Task: estimate the optB88-vdW on rev-vdW-DF2 geometries result for an ordered monolayer of the thiol C10H5F17S (R-SH → RS* + H*, R = 1H,1H,2H,2H-perfluorodecyl, H* on a surface anion) on pristine α-Al2O3(0001) (coverage 2.04 molecules nm⁻², 2 per surface cell) (remark: this kind of calculation missed its lab check; such changes were mostly too negative; a surface atom has sunk, which raises the work function, and another form may be as low).
Answer: change in work function on coating (the step in the vacuum level, with no band bending) 0.57 eV

Q: What does optB88-vdW on rev-vdW-DF2 geometries give for an ordered monolayer of the amine C18H39N (R-NH2 → RNH2*, R = octadecyl) on clean Co(0001) (coverage 3.81 molecules nm⁻², 1 per surface cell) (remark: this kind of calculation missed its lab check; such changes were mostly too negative; noisy by about 0.05 eV)?
A: The change in work function on coating is -2.57 eV.

Task: estimate the BEEF-vdW on rev-vdW-DF2 geometries result for an ordered monolayer of the phosphonic acid C10H6F17O3P (R-PO(OH)2 → RPO3H* + ½ H2, R = 1H,1H,2H,2H-perfluorodecyl) on bare Cu(111) (3.64 molecules per nm², 2 per cell) (remark: this kind of calculation missed its lab check; such changes were mostly too negative).
Answer: change in work function on coating 0.67 eV

Task: estimate the r2SCAN+rVV10 on rev-vdW-DF2 geometries result for an ordered monolayer of the carboxylic acid C13H10O2 (R-COOH → RCOO* + H*, R = biphenyl-4-yl, H* on a surface anion) on unmodified WO3(001) in the monoclinic phase (coverage 1.84 molecules nm⁻², 1 per surface cell) (remark: this kind of calculation missed its lab check; such changes were mostly too negative; protons moved, so the layer isn't quite the equation's product).
Answer: change in work function on coating (the step in the vacuum level, with no band bending) -1.57 eV

Task: estimate the rev-vdW-DF2 result for an ordered monolayer of the phosphonic acid C4H11O3P (R-PO(OH)2 → RPO3* + H2, R = butyl) on clean W(110) (coverage 3.54 molecules nm⁻², 1 per surface cell) (remark: this kind of calculation missed its lab check; such changes were mostly too negative).
Answer: change in work function on coating -1.56 eV

Q: What does BEEF-vdW on rev-vdW-DF2 geometries give for an ordered monolayer of the phosphonic acid C11H25O3P (R-PO(OH)2 → RPO3H* + H*, R = undecyl, H* on a surface anion) on unmodified HfO2(001) in the monoclinic phase (coverage 2.53 molecules nm⁻², 2 per surface cell) (remark: this kind of calculation missed its lab check; such changes were mostly too negative; protons moved, so the layer isn't quite the equation's product; includes a rearrangement of the surface)?
A: The change in work function on coating (the step in the vacuum level, with no band bending) is -1.91 eV.

Q: What does BEEF-vdW on rev-vdW-DF2 geometries give for an ordered monolayer of the thiol C11H22S (R-SH → RS* + ½ H2, R = undec-10-enyl) on bare Mo(110) (3.58 molecules per nm², 1 per cell) (remark: this kind of calculation missed its lab check; such changes were mostly too negative)?
A: The change in work function on coating is -1.19 eV.